Relaxed structures from a DFT study of acetic acid adsorbed on GaAs(110), with one OH on each top Ga and one H on each top As

They can include metastable forms and reference structures, such as a clean host or a free molecule. Learned potentials proposed many of the starting structures, and made any amorphous part.

A slab (As30C2Ga30H28O14), relaxed in r2SCAN+rVV10 with the first 42 atoms held:
104
Lattice="11.9803 0 0 0 11.2952 0 0 0 33" pbc="T T F"
H 0.693 4.458 5.005
H 4.683 4.457 5.003
H 8.671 4.458 5
H 0.688 10.106 5.002
H 4.677 10.106 5
H 8.676 10.107 5.001
O 3.862 4.509 5.504
O 7.853 4.507 5.505
O 11.853 4.505 5.507
O 3.858 10.156 5.505
O 7.857 10.155 5.505
O 11.848 10.156 5.504
H 2.028 2.266 5.864
H 6.022 2.264 5.863
H 10.014 2.266 5.864
H 2.027 7.912 5.863
H 6.022 7.912 5.863
H 10.016 7.911 5.863
Ga 0.007 5.607 6.942
Ga 4 5.609 6.94
Ga 7.993 5.608 6.941
Ga 0.006 11.257 6.94
Ga 3.999 11.257 6.94
Ga 7.994 11.256 6.94
As 2.003 1.36 7.065
As 5.997 1.359 7.064
As 9.991 1.36 7.066
As 2.004 7.007 7.065
As 5.997 7.007 7.065
As 9.991 7.006 7.065
Ga 1.995 2.848 9.015
Ga 5.989 2.847 9.014
Ga 9.982 2.848 9.015
As 0 4.254 8.992
As 3.993 4.253 8.988
As 7.986 4.253 8.988
Ga 1.995 8.495 9.015
Ga 5.989 8.495 9.014
Ga 9.983 8.493 9.014
As -0.001 9.901 8.988
As 3.993 9.901 8.988
As 7.987 9.9 8.988
Ga 4.004 0.013 10.984
Ga 11.965 0.014 10.985
As 1.996 1.412 10.998
As 5.996 1.423 10.987
As 9.972 1.416 10.994
Ga 3.985 5.648 11.002
Ga 11.976 5.629 11.012
Ga 7.997 5.66 10.982
As 1.988 7.058 10.965
As 5.989 7.059 10.999
As 9.992 7.067 11.001
Ga 7.986 11.283 11.005
Ga 5.98 2.903 12.927
Ga 1.986 8.558 12.874
Ga 1.999 2.81 13.004
Ga 9.977 2.806 13.001
As 11.975 4.214 13.02
As 3.965 4.267 13.025
As 8.004 4.25 12.969
Ga 5.992 8.465 13
Ga 9.995 8.474 13.002
As 4.015 9.907 12.98
As 7.988 9.881 13.02
As 11.962 9.926 12.99
As 1.974 7.095 14.774
As 6.003 1.454 14.865
As 2.021 1.302 14.974
As 9.987 1.318 14.972
Ga 0.06 5.618 15.036
Ga 7.977 5.557 15.023
As 5.978 6.969 14.956
As 9.993 6.959 14.95
Ga 4.08 11.282 15.008
Ga 7.933 11.286 15.038
Ga 3.918 5.653 15.065
Ga 0.01 11.204 15.094
H 1.885 8.043 15.932
H 5.997 2.34 16.079
H 10.026 7.878 16.144
H 2.06 2.218 16.168
H 9.968 2.255 16.15
H 6.007 7.875 16.153
O 7.987 4.279 16.312
O 0.324 4.645 16.54
O 3.555 4.578 16.486
O 11.843 10.056 16.485
O 4.337 10.21 16.482
O 7.476 10.251 16.473
H 1.279 4.504 16.648
H 5.28 10.153 16.706
H 0.669 9.941 17.002
H 8.213 9.997 17.036
H 8.021 4.626 17.208
H 3.661 5.131 17.275
H 3.352 9.452 17.415
O 3.741 7.165 17.886
O 2.574 9.078 17.959
H 1.018 6.573 18.196
C 2.748 7.787 18.224
C 1.583 7.162 18.927
H 0.925 7.906 19.368
H 1.944 6.467 19.684

A slab (As30C2Ga30H28O14), relaxed in r2SCAN+rVV10 with the first 42 atoms held:
104
Lattice="11.9803 0 0 0 11.2952 0 0 0 33" pbc="T T F"
H 0.693 4.458 5.005
H 4.683 4.457 5.003
H 8.671 4.458 5
H 0.688 10.106 5.002
H 4.677 10.106 5
H 8.676 10.107 5.001
O 3.862 4.509 5.504
O 7.853 4.507 5.505
O 11.853 4.505 5.507
O 3.858 10.156 5.505
O 7.857 10.155 5.505
O 11.848 10.156 5.504
H 2.028 2.266 5.864
H 6.022 2.264 5.863
H 10.014 2.266 5.864
H 2.027 7.912 5.863
H 6.022 7.912 5.863
H 10.016 7.911 5.863
Ga 0.007 5.607 6.942
Ga 4 5.609 6.94
Ga 7.993 5.608 6.941
Ga 0.006 11.257 6.94
Ga 3.999 11.257 6.94
Ga 7.994 11.256 6.94
As 2.003 1.36 7.065
As 5.997 1.359 7.064
As 9.991 1.36 7.066
As 2.004 7.007 7.065
As 5.997 7.007 7.065
As 9.991 7.006 7.065
Ga 1.995 2.848 9.015
Ga 5.989 2.847 9.014
Ga 9.982 2.848 9.015
As 0 4.254 8.992
As 3.993 4.253 8.988
As 7.986 4.253 8.988
Ga 1.995 8.495 9.015
Ga 5.989 8.495 9.014
Ga 9.983 8.493 9.014
As -0.001 9.901 8.988
As 3.993 9.901 8.988
As 7.987 9.9 8.988
Ga 3.985 0.001 11.002
Ga 7.997 0.012 10.982
As 1.988 1.41 10.966
As 5.989 1.412 10.999
As 9.993 1.42 11.001
Ga 7.986 5.636 11.006
Ga 4.005 5.661 10.984
Ga 11.966 5.662 10.988
As 1.997 7.061 10.999
As 5.996 7.071 10.987
As 9.972 7.064 10.994
Ga 11.976 11.276 11.009
Ga 1.986 2.91 12.876
Ga 5.98 8.551 12.927
Ga 5.992 2.818 13
Ga 9.995 2.827 13.002
As 7.988 4.235 13.02
As 4.015 4.26 12.979
As 11.963 4.278 12.992
Ga 2 8.459 13.004
Ga 9.977 8.454 13.002
As 3.966 9.916 13.026
As 8.004 9.898 12.969
As 11.976 9.864 13.02
As 1.976 1.448 14.777
As 9.994 1.312 14.95
As 6.004 7.102 14.865
As 5.979 1.323 14.955
Ga 4.08 5.636 15.007
Ga 7.934 5.639 15.038
As 2.022 6.951 14.974
As 9.988 6.967 14.973
Ga 7.978 11.205 15.023
Ga 0.06 11.268 15.037
Ga 3.92 0.006 15.066
Ga 0.011 5.558 15.095
H 1.888 2.395 15.937
H 10.026 2.232 16.144
H 5.997 7.988 16.08
H 6.01 2.23 16.152
H 2.061 7.867 16.168
H 9.969 7.904 16.15
O 7.989 9.928 16.313
O 11.843 4.41 16.487
O 4.338 4.562 16.481
O 7.477 4.603 16.473
O 3.56 10.229 16.489
O 0.318 10.293 16.541
H 5.28 4.505 16.705
H 1.272 10.157 16.656
H 0.668 4.299 17.008
H 8.214 4.35 17.036
H 8.031 10.276 17.208
H 3.67 10.783 17.277
H 3.355 3.807 17.417
O 3.753 1.523 17.888
O 2.582 3.433 17.967
H 0.998 0.983 18.214
C 2.763 2.144 18.236
C 1.605 1.519 18.952
H 0.984 2.263 19.444
H 1.969 0.782 19.664

A slab (As30C2Ga30H28O14), relaxed in r2SCAN+rVV10 with the first 42 atoms held:
104
Lattice="11.9803 0 0 0 11.2952 0 0 0 33" pbc="T T F"
H 0.693 4.458 5.005
H 4.683 4.457 5.003
H 8.671 4.458 5
H 0.688 10.106 5.002
H 4.677 10.106 5
H 8.676 10.107 5.001
O 3.862 4.509 5.504
O 7.853 4.507 5.505
O 11.853 4.505 5.507
O 3.858 10.156 5.505
O 7.857 10.155 5.505
O 11.848 10.156 5.504
H 2.028 2.266 5.864
H 6.022 2.264 5.863
H 10.014 2.266 5.864
H 2.027 7.912 5.863
H 6.022 7.912 5.863
H 10.016 7.911 5.863
Ga 0.007 5.607 6.942
Ga 4 5.609 6.94
Ga 7.993 5.608 6.941
Ga 0.006 11.257 6.94
Ga 3.999 11.257 6.94
Ga 7.994 11.256 6.94
As 2.003 1.36 7.065
As 5.997 1.359 7.064
As 9.991 1.36 7.066
As 2.004 7.007 7.065
As 5.997 7.007 7.065
As 9.991 7.006 7.065
Ga 1.995 2.848 9.015
Ga 5.989 2.847 9.014
Ga 9.982 2.848 9.015
As 0 4.254 8.992
As 3.993 4.253 8.988
As 7.986 4.253 8.988
Ga 1.995 8.495 9.015
Ga 5.989 8.495 9.014
Ga 9.983 8.493 9.014
As -0.001 9.901 8.988
As 3.993 9.901 8.988
As 7.987 9.9 8.988
Ga 8 0.025 10.977
As 2.009 1.397 10.961
As 5.97 1.393 10.981
As 9.996 1.424 10.994
Ga 7.974 5.64 11.006
Ga 0.001 5.662 10.995
Ga 3.999 5.667 10.976
As 9.974 7.05 10.994
As 2.005 7.076 11.012
As 5.987 7.081 10.993
Ga 3.982 11.226 11.049
Ga 0.001 11.289 11.003
Ga 5.881 8.679 12.848
Ga 1.993 2.859 12.892
As 7.996 9.893 12.948
Ga 5.978 2.784 12.978
Ga 9.994 2.821 12.996
As 4.011 4.239 12.984
As 7.975 4.213 13.02
As 11.977 4.255 13.001
Ga 9.975 8.451 12.988
Ga 2.116 8.572 12.959
As 0.008 9.84 12.983
As 3.974 10.12 13.201
As 6.027 7.189 14.76
As 9.985 1.276 14.926
As 1.877 1.508 14.904
Ga 4.094 5.763 14.884
As 2.021 7.018 14.921
As 6.019 1.39 15.026
Ga 7.898 5.667 14.993
As 9.993 6.941 14.963
Ga 0.045 11.193 15.006
Ga 7.96 11.174 15.014
Ga 0.05 5.563 15.079
H 1.343 2.566 15.846
Ga 3.884 0.736 16.018
H 6.467 2.438 16.018
H 5.996 7.991 16.033
H 10.025 2.174 16.14
H 2.093 7.884 16.151
H 9.98 7.862 16.155
O 7.893 10.032 16.427
O 0.032 4.457 16.519
O 7.292 4.762 16.488
O 4.532 4.892 16.533
O 0.171 10.197 16.515
H 5.489 4.705 16.687
O 3.456 10.418 16.728
H 1.103 10.086 16.75
H 7.96 4.308 17.009
H 8.65 10.127 17.013
H 0.811 4.547 17.082
H 3.852 4.398 17.174
H 4.176 10.018 17.225
O 3.948 2.005 17.495
O 2.795 3.837 17.94
C 2.912 2.592 17.982
H 1.768 0.786 18.189
C 1.847 1.772 18.645
H 0.892 2.292 18.623
H 2.139 1.628 19.688

A slab (As30C2Ga30H28O14), relaxed in r2SCAN+rVV10 with the first 42 atoms held:
104
Lattice="11.9803 0 0 0 11.2952 0 0 0 33" pbc="T T F"
H 0.693 4.458 5.005
H 4.683 4.457 5.003
H 8.671 4.458 5
H 0.688 10.106 5.002
H 4.677 10.106 5
H 8.676 10.107 5.001
O 3.862 4.509 5.504
O 7.853 4.507 5.505
O 11.853 4.505 5.507
O 3.858 10.156 5.505
O 7.857 10.155 5.505
O 11.848 10.156 5.504
H 2.028 2.266 5.864
H 6.022 2.264 5.863
H 10.014 2.266 5.864
H 2.027 7.912 5.863
H 6.022 7.912 5.863
H 10.016 7.911 5.863
Ga 0.007 5.607 6.942
Ga 4 5.609 6.94
Ga 7.993 5.608 6.941
Ga 0.006 11.257 6.94
Ga 3.999 11.257 6.94
Ga 7.994 11.256 6.94
As 2.003 1.36 7.065
As 5.997 1.359 7.064
As 9.991 1.36 7.066
As 2.004 7.007 7.065
As 5.997 7.007 7.065
As 9.991 7.006 7.065
Ga 1.995 2.848 9.015
Ga 5.989 2.847 9.014
Ga 9.982 2.848 9.015
As 0 4.254 8.992
As 3.993 4.253 8.988
As 7.986 4.253 8.988
Ga 1.995 8.495 9.015
Ga 5.989 8.495 9.014
Ga 9.983 8.493 9.014
As -0.001 9.901 8.988
As 3.993 9.901 8.988
As 7.987 9.9 8.988
Ga 0.004 0.008 10.99
Ga 7.983 0.011 10.986
As 2.001 1.418 11.001
As 5.984 1.421 10.986
As 9.982 1.414 10.993
Ga 3.985 5.649 10.998
Ga 11.978 5.628 11.013
Ga 7.996 5.656 10.989
As 1.989 7.055 10.976
As 5.99 7.06 10.994
As 9.992 7.067 10.992
Ga 3.991 11.292 10.999
Ga 5.984 2.909 12.92
Ga 1.984 8.475 12.948
Ga 9.989 8.529 12.947
Ga 2.005 2.813 13.01
Ga 9.971 2.808 12.997
As 11.973 4.209 13.019
As 3.972 4.269 13.016
As 8.005 4.263 12.992
Ga 6.002 8.488 12.975
As 0.012 9.914 12.994
As 3.991 9.882 13.001
As 7.981 9.917 12.992
As 5.992 1.451 14.855
As 1.972 6.971 14.87
As 5.994 7.014 14.926
As 9.98 7.048 14.877
As 2.021 1.316 14.986
As 9.986 1.307 14.963
Ga 8 5.636 15.031
Ga 11.94 5.608 15.035
Ga 4.07 11.274 15.021
Ga 7.924 11.288 15.031
Ga 4.003 5.613 15.081
Ga 0.019 11.203 15.09
H 1.871 7.951 16.002
H 5.938 2.328 16.076
H 6.013 7.91 16.13
H 10.031 7.937 16.092
H 2.045 2.245 16.17
H 9.963 2.231 16.152
O 4.092 4.453 16.463
O 8.271 4.561 16.472
O 11.863 10.037 16.469
O 4.337 10.219 16.504
O 7.448 10.269 16.469
O 11.899 4.623 16.555
H 5.284 10.159 16.708
H 10.993 4.537 16.876
H 7.468 4.404 16.979
H 8.181 9.896 16.966
H 0.672 9.959 17.018
H 4.019 4.98 17.272
H 3.397 9.383 17.448
O 3.903 7.106 17.832
O 2.655 8.961 18
H 1.268 6.316 18.213
C 2.893 7.671 18.217
C 1.78 6.967 18.93
H 1.062 7.663 19.356
H 2.197 6.323 19.703

A slab (As30C2Ga30H28O14), relaxed in r2SCAN+rVV10 with the first 42 atoms held:
104
Lattice="11.9803 0 0 0 11.2952 0 0 0 33" pbc="T T F"
H 0.693 4.458 5.005
H 4.683 4.457 5.003
H 8.671 4.458 5
H 0.688 10.106 5.002
H 4.677 10.106 5
H 8.676 10.107 5.001
O 3.862 4.509 5.504
O 7.853 4.507 5.505
O 11.853 4.505 5.507
O 3.858 10.156 5.505
O 7.857 10.155 5.505
O 11.848 10.156 5.504
H 2.028 2.266 5.864
H 6.022 2.264 5.863
H 10.014 2.266 5.864
H 2.027 7.912 5.863
H 6.022 7.912 5.863
H 10.016 7.911 5.863
Ga 0.007 5.607 6.942
Ga 4 5.609 6.94
Ga 7.993 5.608 6.941
Ga 0.006 11.257 6.94
Ga 3.999 11.257 6.94
Ga 7.994 11.256 6.94
As 2.003 1.36 7.065
As 5.997 1.359 7.064
As 9.991 1.36 7.066
As 2.004 7.007 7.065
As 5.997 7.007 7.065
As 9.991 7.006 7.065
Ga 1.995 2.848 9.015
Ga 5.989 2.847 9.014
Ga 9.982 2.848 9.015
As 0 4.254 8.992
As 3.993 4.253 8.988
As 7.986 4.253 8.988
Ga 1.995 8.495 9.015
Ga 5.989 8.495 9.014
Ga 9.983 8.493 9.014
As -0.001 9.901 8.988
As 3.993 9.901 8.988
As 7.987 9.9 8.988
Ga 4.005 0.012 10.982
Ga 11.972 0.002 11.001
As 1.996 1.412 10.999
As 6 1.419 11.001
As 9.976 1.41 10.966
Ga 3.994 5.636 11.006
Ga 0.012 5.661 10.988
Ga 7.973 5.66 10.986
As 2.004 7.071 10.988
As 5.98 7.064 10.993
As 9.984 7.059 10.999
Ga 7.983 11.275 11.009
Ga 9.975 2.908 12.878
Ga 1.988 8.55 12.927
Ga 2.001 2.817 13
Ga 6.004 2.825 13.002
As 3.997 4.234 13.02
As 0.023 4.258 12.982
As 7.971 4.277 12.99
Ga 5.985 8.453 13.001
Ga 9.988 8.458 13.003
As 4.012 9.897 12.969
As 7.984 9.862 13.018
As 11.954 9.914 13.023
As 9.965 1.444 14.778
As 2.011 7.102 14.865
As 1.989 1.321 14.954
As 6.003 1.31 14.95
Ga 0.088 5.634 15.01
Ga 3.941 5.639 15.037
As 10.01 6.95 14.974
As 5.996 6.966 14.972
Ga 3.987 11.203 15.023
Ga 8.049 11.264 15.036
Ga 11.911 0.003 15.063
Ga 7.999 5.557 15.093
H 9.877 2.389 15.94
H 6.036 2.229 16.144
H 5.978 7.902 16.15
H 2.006 7.988 16.08
H 2.017 2.226 16.152
H 10.048 7.865 16.167
O 3.997 9.926 16.312
O 7.852 4.406 16.483
O 0.346 4.564 16.486
O 3.485 4.604 16.473
O 11.556 10.215 16.479
O 8.311 10.286 16.538
H 9.265 10.146 16.648
H 1.289 4.506 16.706
H 4.223 4.347 17.034
H 8.656 4.296 17.006
H 4.031 10.274 17.208
H 11.681 10.759 17.272
H 11.355 3.789 17.422
O 11.793 1.507 17.867
O 10.592 3.399 17.974
H 9.053 0.913 18.21
C 10.795 2.11 18.228
C 9.655 1.458 18.947
H 9.02 2.185 19.448
H 10.038 0.724 19.653

A slab (As30C2Ga30H28O14), relaxed in r2SCAN+rVV10 with the first 42 atoms held:
104
Lattice="11.9803 0 0 0 11.2952 0 0 0 33" pbc="T T F"
H 0.693 4.458 5.005
H 4.683 4.457 5.003
H 8.671 4.458 5
H 0.688 10.106 5.002
H 4.677 10.106 5
H 8.676 10.107 5.001
O 3.862 4.509 5.504
O 7.853 4.507 5.505
O 11.853 4.505 5.507
O 3.858 10.156 5.505
O 7.857 10.155 5.505
O 11.848 10.156 5.504
H 2.028 2.266 5.864
H 6.022 2.264 5.863
H 10.014 2.266 5.864
H 2.027 7.912 5.863
H 6.022 7.912 5.863
H 10.016 7.911 5.863
Ga 0.007 5.607 6.942
Ga 4 5.609 6.94
Ga 7.993 5.608 6.941
Ga 0.006 11.257 6.94
Ga 3.999 11.257 6.94
Ga 7.994 11.256 6.94
As 2.003 1.36 7.065
As 5.997 1.359 7.064
As 9.991 1.36 7.066
As 2.004 7.007 7.065
As 5.997 7.007 7.065
As 9.991 7.006 7.065
Ga 1.995 2.848 9.015
Ga 5.989 2.847 9.014
Ga 9.982 2.848 9.015
As 0 4.254 8.992
As 3.993 4.253 8.988
As 7.986 4.253 8.988
Ga 1.995 8.495 9.015
Ga 5.989 8.495 9.014
Ga 9.983 8.493 9.014
As -0.001 9.901 8.988
As 3.993 9.901 8.988
As 7.987 9.9 8.988
Ga 3.979 0.003 10.99
Ga 7.998 -0.001 10.995
As 1.988 1.413 10.997
As 5.99 1.4 10.974
As 9.99 1.412 10.982
Ga 3.992 5.644 11.001
Ga 0.005 5.665 10.982
Ga 7.982 5.658 10.995
As 2.002 7.066 10.994
As 5.988 7.072 10.992
As 9.98 7.069 11.004
Ga 0.001 11.276 11.009
Ga 5.984 2.841 12.932
Ga 9.986 2.886 12.919
Ga 5.996 8.542 12.944
Ga 1.999 2.828 12.988
As 3.991 4.247 13.008
As 0.016 4.253 12.964
As 7.973 4.259 13
Ga 2.001 8.452 13.004
Ga 9.969 8.462 13.017
As -0.001 9.864 13.021
As 3.973 9.894 12.99
As 8.005 9.926 13.023
As 2.002 1.334 14.948
As 5.978 1.357 14.873
As 10.024 1.449 14.865
As 5.989 7.09 14.876
Ga 8.044 0.072 15.029
Ga 0.002 5.548 15.026
As 2.019 6.942 14.96
As 9.959 6.933 14.964
Ga 4.009 11.226 15.035
Ga 11.948 11.272 15.029
Ga 4.073 5.597 15.073
Ga 7.892 5.59 15.078
H 5.906 2.342 16.003
H 1.991 2.256 16.137
H 10.075 2.342 16.07
H 2.023 7.869 16.148
H 5.979 7.985 16.085
H 10.005 7.851 16.157
O 11.966 4.275 16.321
O 4.324 4.523 16.507
O 7.374 4.64 16.532
O 4.02 10.095 16.453
O 11.566 10.22 16.47
O 8.129 10.316 16.547
H 5.275 4.544 16.712
H 7.869 3.853 16.808
H 9.053 10.23 16.821
H 0.335 10.075 17.055
H 0.158 4.613 17.204
H 4.564 10.429 17.176
O 7.992 2.004 17.611
H 7.291 11.088 17.635
O 6.652 0.323 18.226
C 7.016 1.599 18.224
H 5.206 2.684 18.37
C 6.087 2.486 18.99
H 6.569 3.436 19.205
H 5.745 1.999 19.902
